Simulation summary

melt-quenched amorphous InGaZnO₄ (quench rate 3 K/ps), O atom (bonded to 1 Ga and 3 Zn; 3.16 Å from the defect) at an O vacancy holding one H (charge +1; as H on metal; the missing O was bonded to 2 Ga and 1 Zn; nearest metals Ga at 1.7 Å, Zn at 1.8 Å, Ga at 2.1 Å, Zn at 3.6 Å and In at 3.6 Å) by HSE06 on r2SCAN geometries (remark: such values missed their lab check; a learned potential made the glass; includes a lasting rearrangement of the glass) => quadrupole coupling C_Q of ¹⁷O -2.35 MHz
In-Ga-Zn oxide (amorphous, 1:3:2 metal atomic ratio), O atom (bonded to 3 Ga and 1 Zn at 1.85 to 2.12 Å), pristine structure from quench run 3 by LAK on r2SCAN geometries (remark: such values missed their lab check; a learned potential made the glass) => quadrupole coupling C_Q of ¹⁷O 2.58 MHz
In-Ga-Zn oxide (amorphous, 1:1:2 metal atomic ratio), O atom (bonded to 2 In and 1 Ga; 3.26 Å from the defect) at an O vacancy holding two H (charge +2; as one H on metal and a hydroxyl; the missing O was bonded to 1 In, 1 Ga and 2 Zn; nearest metals In at 2.0 Å, Zn at 2.2 Å, Zn at 2.4 Å, Ga at 2.6 Å and Zn at 3.5 Å) by HSE06 on r2SCAN geometries (remark: such values missed their lab check; a learned potential made the glass; includes a lasting rearrangement of the glass; the sign means little, as η is near 1) => quadrupole coupling C_Q of ¹⁷O 3.77 MHz